Formula	Theory	Remark	Exchange-reaction energy with a surface atom [eV]
a single Al adatom on Cu(110) under 3% of biaxial tension	r2SCAN+rVV10	the adatom is metastable, as it's lower once it enters or rearranges the surface	-0.313